Computed values

Compound & Symmetry & Method & Result \\
\hline
Cs5Sb2Br2 & Cmce & r²SCAN+rVV10 & absolute value of eQV_zz/h at the bromine nucleus 3.78 MHz; position of the highest-frequency peak in the bromine NQR spectrum 1.95 MHz \\
NaLiYCl$_5$ & C2/c & r²SCAN+rVV10 & absolute value of eQV_zz/h at the lithium nucleus 0.026 MHz; position of the highest-frequency peak in the lithium NQR spectrum 0.013 MHz; V$_{zz}$ at the Y nucleus -3.49 ×10²¹ V/m²; η of the EFG at Y 0.94 \\
BaSrAgZn & Amm2 & DFT (r2SCAN) & absolute value of eQV_zz/h at the zinc nucleus 10.2 MHz; position of the highest-frequency peak in the zinc NQR spectrum 3.07 MHz \\
LuO(IO$_3$) & Pca2$_1$ & r²SCAN+rVV10 & absolute value of eQV_zz/h at the iodine nucleus 964 MHz; position of the highest-frequency peak in the iodine NQR spectrum 288 MHz \\
ScHfZnIn & P4mm & DFT (r2SCAN) & absolute value of eQV_zz/h at the hafnium nucleus 1323 MHz; position of the highest-frequency peak in the hafnium NQR spectrum 284 MHz; V$_{zz}$ at the Zn nucleus -1.92 ×10²¹ V/m²; η of the EFG at Zn 0.00; absolute value of eQV_zz/h at the zinc nucleus 5.67 MHz; position of the highest-frequency peak in the zinc NQR spectrum 1.70 MHz \\
MgTi$_2$CoIr$_2$Al$_2$ & P$\bar{4}$m2 & DFT (r2SCAN) & absolute value of eQV_zz/h at the titanium nucleus 7.54 MHz; position of the highest-frequency peak in the titanium NQR spectrum 1.52 MHz; V$_{zz}$ at the Co nucleus 0.75 ×10²¹ V/m²; η of the EFG at Co 0.00; absolute value of eQV_zz/h at the cobalt nucleus 7.59 MHz; position of the highest-frequency peak in the cobalt NQR spectrum 1.63 MHz \\
MgPd$_9$Al$_2$ & P4/mmm & DFT (r2SCAN) & absolute value of eQV_zz/h at the aluminum nucleus 0.586 MHz; position of the highest-frequency peak in the aluminum NQR spectrum 0.176 MHz \\
ZrTiZnN & Cmcm & DFT (r2SCAN) & absolute value of eQV_zz/h at the titanium nucleus 14.8 MHz; position of the highest-frequency peak in the titanium NQR spectrum 3.04 MHz; V$_{zz}$ at the Zn nucleus 4.63 ×10²¹ V/m²; η of the EFG at Zn 0.13; absolute value of eQV_zz/h at the zinc nucleus 13.7 MHz; position of the highest-frequency peak in the zinc NQR spectrum 4.08 MHz \\